Calculations on VPt in P4/mmm (+4.5% biaxial strain in the (100) plane, other dimensions held) with PET-OMat-S (machine-learned potential) (remark: without LO-TO splitting) yield an ω_max(Γ) of 159 cm⁻¹.
Calculations on CaAgI2Br in C2 with hybrid DFT (HSE06) (remark: without LO-TO splitting) yield an ω_max(Γ) of 182 cm⁻¹.
Calculations on pyrite-type SnO2 in Pa-3 (+1% uniaxial strain along [111], other dimensions held) with PET-MAD-S 1.6 (machine-learned potential) (remark: without LO-TO splitting) yield an ω_max(Γ) of 653 cm⁻¹. Measurements on unstrained SnO2 (rutile, P42/mnm) find a highest zone-centre phonon of 776 cm⁻¹ (B2g Raman).
Calculations on TiNbGaC in P-6m2 with DFT (PBEsol) (remark: without LO-TO splitting) yield an ω_max(Γ) of 659 cm⁻¹.
With DFT (LDA), we obtain for gamma-TiAl (+3.6% shear strain between [001] and [110]) (remark: without LO-TO splitting) an ω_max(Γ) of 330 cm⁻¹.
With DFT (PBEsol), we obtain for Sr2Au3Ga in Pmm2 (remark: without LO-TO splitting) an ω_max(Γ) of 194 cm⁻¹.
Calculations on Ga3AlPAs3 in P3m1 (-1% biaxial strain in the (0001) plane) with hybrid DFT (HSE06) (remark: without LO-TO splitting) yield an ω_max(Γ) of 390 cm⁻¹.
With optB88-vdW, we obtain for LiCuAl2Te4 in I-4 (remark: without LO-TO splitting) an ω_max(Γ) of 356 cm⁻¹.
Calculations on Sr2YAgTe4 in P2/m with DFT (r2SCAN) (remark: without LO-TO splitting) yield an ω_max(Γ) of 170 cm⁻¹.
Calculations on NiSn2 in Pnnm with DFT (PBEsol) (remark: without LO-TO splitting) yield an ω_max(Γ) of 245 cm⁻¹.
Calculations on NiCu2 in P-3m1 (+0.75% uniaxial strain along [11-20]) with hybrid DFT (HSE06) (remark: without LO-TO splitting) yield an ω_max(Γ) of 248 cm⁻¹.
With MACE-MPA-0 (machine-learned potential), we obtain for ordered CsSnCl2.5I0.5 in Amm2 (+2% biaxial strain in the (001) plane, other dimensions held) (remark: without LO-TO splitting) an ω_max(Γ) of 256 cm⁻¹.